Simulation summary

Calculations on the gas-phase reaction CoCp(CO) + B(OH)(OSiH3)2 → CoH(OB(OSiH3)2)Cp(CO) (second reactant: a molecular model of boron's hydroxyl; surface modeled: silica) with transition-state theory with Eckart tunneling on PBE0-D3(BJ)//ωB97X-D3(BJ) (remark: not checked against measurements; needs a change of spin, so may be far slower) yield a log10 of the high-pressure rate constant k∞ (cm³ molecule⁻¹ s⁻¹) on the singlet potential energy surface at T = 100 °C of -30.4, a log10 of the high-pressure rate constant k∞ (cm³ molecule⁻¹ s⁻¹) on the singlet potential energy surface at T = 200 °C of -27.6, a log10 of the high-pressure rate constant k∞ (cm³ molecule⁻¹ s⁻¹) on the singlet potential energy surface at T = 300 °C of -25.6 and a log10 of the high-pressure rate constant k∞ (cm³ molecule⁻¹ s⁻¹) on the singlet potential energy surface at T = 400 °C of -24.3.
Calculations on an Al atom occupying a B lattice site in cubic BN (boron nitride) [F-43m] (uncharged defects, concentration 1×10^20 cm^-3) with HSE06 (partly with r2SCAN force constants) + T-matrix and Boltzmann transport (remark: the same calculation in r2SCAN missed its lab check) yield a LTC at 300 K with the defect modelled solely by its mass difference ΔM of 592 W/m-K and a lattice thermal conductivity κL at 300 K including only the force-constant perturbation of the defect of 599 W/m-K.
With rev-vdW-DF2, we obtain for cleavage of fluorine from surface-bound PF3, with PF2 and F both staying adsorbed, on CoSi2(111) terminated by silicon (remark: not checked against measurements) a reaction energy E_rxn, non-interacting separate adsorbates of 0.07 eV.
With harmonic transition-state theory on rev-vdW-DF2, we obtain for the elementary step N2H4* → NH2NH* + H* on NH-covered Ir(111) with 7.8 preadsorbed NH per nm² (supercell area of 1.03 nm²) (remark: this method missed its lab check on clean surfaces' barriers; the layer rearranges into a higher form than its reference, and a lower one may exist) a log10(kf/s⁻¹) at 200 °C of 5.3, a log10(kf/s⁻¹) at 300 °C of 6.6, a log10(kf/s⁻¹) at 400 °C of 7.6 and a log10 of the reverse rate constant in s⁻¹ at 300 °C, per site at unit coverages of 6.2.
With DD-PBE0, we obtain for O-vacancy defect in a-In-Ga-Zn-O of metal composition In:Ga:Zn = 1:1:4 (atomic) (EF at CBM, ½O2 as reference state, 156-atom structure no. 1) (remark: a learned potential made the glass; not checked against measurements) a formation energy of the most favorable site in the +2 charge state of 3.00 eV and a formation energy of the most favorable site in the 0 charge state of 2.35 eV.
With ωB97M-V with measured sublimation enthalpies, we obtain for the reaction Ru(PhEt)(chd)(g) + 8 NH3(g) → Ru(s) + C6H6(g) + 8 HCN(g) + 14 H2(g) (PhEt: ethylbenzene, chd: 1,3-cyclohexadiene) (remark: this method missed its lab check) a ΔH(298 K) of reaction of 14.22 eV.
Calculations on gaseous SnH3(NMe2) (name: (dimethylamido)trihydridotin) with ωB97M-V//ωB97X-D3(BJ) (remark: not checked against measurements) yield a vertical ionization potential of 8.09 eV and an adiabatic ionization energy of 7.46 eV.
With transition-state theory on rev-vdW-DF2//r2SCAN+rVV10, we obtain for the reaction [C6H6N]* + Ru(EtCp)2 → EtCp* + [C6H6N]Ru(EtCp) (Ru(EtCp)2 = bis(ethylcyclopentadienyl)ruthenium) at a full inhibitor layer of aniline (bound by aniline → C6H6N* + ½ H2; 4.5 per nm²) on bare TiN(100) (1.78 nm² cell, gas at 10 Pa) (remark: not checked against measurements; from a constrained structure, not a true saddle; the final products' energy is unknown; with estimated vibrations) a log10(r_net / s⁻¹) per site at 150 °C, competing reactions neglected of -78.4, a log10(r_net / s⁻¹) per site at 250 °C, competing reactions neglected of -63.6 and a log10(r_net / s⁻¹) per site at 350 °C, competing reactions neglected of -53.5.
With HSE06 ΔSCF on r2SCAN geometries, we obtain for the metal atom (of those within 4 Å) whose 1s level changes most at an O vacancy (charge +2) in a-In2O3 (remark: not checked against measurements; a learned potential made the glass; some sites aren't minima in HSE06; some sites include a lasting rearrangement of the glass) a 1σ spread of the In 3d core-level binding-energy shift over 16 sites where that atom is In of 0.27 eV.
Calculations on one H2O molecule in hydrogenated amorphous carbon (a-C:H) with 36% H (modelled as C96H54) with r2SCAN on r2SCAN+rVV10 geometries (remark: not checked against measurements; the glass is a bond-switching model; for the intact gas, which may also react with the glass) yield a median of ETS − E_gas for permeation over 5 cells (TS: highest point of the easiest path through the glass, gas: free-gas reference state) of 1.18 eV and an activation energy for diffusion, from the most stable site to the top of the easiest path through the glass (median of 5 cells) of 1.40 eV.
With r2SCAN+rVV10//rev-vdW-DF2, we obtain for Ta((CH3)3CNH2)(NH) adsorbed on N-terminated ε-TaN(10-11) (remark: the same calculation in rev-vdW-DF2 missed its lab check) a formation energy taking Ta(s), CH4(g), NH3(g) and H2(g) as the reference states of 0.43 eV.
Calculations on the initial uptake of tricarbonyl(trimethylenemethane)ruthenium after the inhibitor 3-hexyne (100 Pa; a layer with a one-molecule gap in each cell wherever it stays) on bare (0001)-oriented Ru relative to (0001)-oriented β-Si3N4 with surface group densities of 6.0 nm⁻² for OH and 6.0 nm⁻² for NH (p_precursor = 10 Pa) with transition-state theory on optB88-vdW//r2SCAN+rVV10 (no better than guessing on published processes) (remark: r2SCAN+rVV10 missed its lab check on sticking probabilities; first steps on ideal surfaces, not a film's selectivity; the slab has a lower form; this approach missed its lab check on selectivity; uptake on Ru(0001) is rough; uptake on hydroxylated Si3N4 may be too low) yield a log10(rate on Ru(0001) / rate on hydroxylated Si3N4) at 150 °C of -2.3.